Simulation summary

## Ir(111) surface with a 1/4 ML (2×2) oxygen overlayer in fcc hollow sites, surface Ir atom (bonded to 9 Ir, and to O of the adsorbate; 1.2 Å below the adsorbate-free surface's top heavy atom; one of 2 alike) beside intact adsorbed RuO4, at a coverage of 0.98/nm²
PBEsol ΔSCF on r²SCAN+rVV10 geometries results
remark: its lab check passed, but had no case like this; a bond of the surface opens
Ir 4f7/2 core-level binding energy (CLBE, Fermi-level reference, aligned to one measured peak): 60.78 eV
Ir 4f7/2 core-level shift with respect to the substrate line: -0.02 eV